r²SCAN+rVV10 run on ScPSe3S [No. 2] finished: 3d orbital population per Sc atom (occupied states) = 1.6, occupied Sc 3d band center relative to the valence band maximum = -2.36 eV, 3p orbital population per P atom (occupied states) = 2.9, 4p orbital population per Se atom (occupied states) = 4.4, occupied Se 4p band center relative to the valence band maximum = -2.37 eV, 3p orbital population per S atom (occupied states) = 4.6
r²SCAN+U run on MoGd2LiO6 [No. 12] finished: 2p orbital population per O atom (occupied states) = 4.9, occupied O 2p band center relative to the valence band maximum = -3.53 eV
r²SCAN run on Al3W4V2C3 [No. 15] finished: 3d orbital population per V atom (occupied states) = 3.9, occupied V 3d band centre relative to EF = -2.77 eV, 5d orbital population per W atom (occupied states) = 5.0, occupied W 5d band centre relative to EF = -3.95 eV, 3p orbital population per Al atom (occupied states) = 2.3, occupied Al 3p band centre relative to EF = -4.08 eV
r²SCAN run on Ni5Fe2 [No. 15] finished: 3d orbital population per Fe atom (occupied states) = 6.6, occupied Fe 3d band centre relative to EF = -3.46 eV, 3d orbital population per Ni atom (occupied states) = 8.8, occupied Ni 3d band centre relative to EF = -2.43 eV